Calculated properties

crystal; method; remark; adsorption energy from the free atom (negative if bound) [eV]
Bi monomer on Cu(111); r2SCAN+rVV10; this method missed its lab check on metal adatoms; -2.990
a single O adatom on Ru(0001); RPBE; not checked against measurements; -5.508
lone Mo adatom on two epitaxial Ag monolayers strained to the in-plane lattice of the underlying W(110); r2SCAN+rVV10; "this method missed its lab check on metal adatoms; a lower site may have been missed; the added element's arrangement is assumed"; -2.061
single O adatom on bare Ti-terminated TiN(111); RPBE; "not checked against measurements; the program warned about an electronic state; the slab's magnetism may be an artefact"; -7.982
Mg monomer on Co(0001); RPBE; the same calculation in r2SCAN+rVV10 missed its lab check on metal adatoms; -1.574
isolated Rh adatom on 1 ML pseudomorphic Cu/Rh(111); r2SCAN+rVV10; "this method missed its lab check on metal adatoms; the slab's magnetism may be an artefact; the added element's arrangement is assumed"; -3.822
isolated Mo adatom on 1 ML pseudomorphic Ru/Mo(110); PBEsol; "the same calculation in r2SCAN+rVV10 missed its lab check on metal adatoms; the added element's arrangement is assumed"; -6.247
single cobalt adatom on the clean tantalum-terminated (0001) surface of θ-TaN; r2SCAN+rVV10; "this method missed its lab check on metal adatoms; the program warned about an electronic state; functionals disagree on its spin; the slab's magnetism may be an artefact"; -4.790